Calculated properties

compound & space group & system & method & result \\
\hline
VCrGe2 & P21 & no spin & r2SCAN & density 7.57 g cm⁻³; atomization energy per atom 4.00 eV/atom; DOS(E_F) 0.78 per eV per atom \\
LaMgSi2 & Cmmm & - & derived from the RPA on the volume (on r²SCAN's orbitals) & ρ_RPA 4.28 g cm⁻³ \\
Bi2Sn2Te5 & P-3m1 & - & r²SCAN+rVV10 & computed direct band gap 0.58 eV \\
SrRhAl & I4/mmm & - & r2SCAN & computed E_gap 0.0 eV \\
Fe4Mo3O15 & R3 & - & r²SCAN+U & energy lowering from the trial's own spin structure to the most stable one found, whether collinear or non-collinear 10.5 meV per magnetic atom; non-collinear energy gain ΔE at fixed cell and atomic positions 11.3 meV per magnetic atom; noncollinear stabilization energy relative to the most stable collinear configuration 8.4 meV per magnetic atom; noncoplanar energy gain ΔE vs. the lowest collinear or coplanar spin arrangement 0.0 meV per magnetic atom; stabilization energy of the lowest collinear or noncollinear state relative to the ferromagnet 154 meV per magnetic atom \\
Ca2PbSnTeSe3 & Cm & - & r²SCAN+rVV10 & magnetic moment 0.0 Bohr magnetons per atom \\
VCuSi2 & P4/nmm & - & PBEsol & density 5.72 g cm⁻³; DOS(E_F) 0.21 per eV per atom \\
NaLiS & Pnma & - & r²SCAN+rVV10 & volume 17 Å^3/atom \\
Fe2TiS4 & P-3m1 & - & r2SCAN & energy lowering from the most stable collinear to a spiral spin structure 0.0 meV per magnetic atom; spin-spiral rotation angle per unit length 0 ° per nm; deviation from collinearity of the nearest mutually rotated spins in the spin spiral 0.00 deg \\
NiInGaO4 & C2/c & - & r²SCAN+U & computed E_gap 2.0 eV \\
(120)-oriented HgZnS2 surface & Pna21 & - & r²SCAN+rVV10 & γ_surf 0.5 J m-2 \\
CaScTe2 & P63/mmc & - & r²SCAN+rVV10 & bulk modulus B 51 GPa \\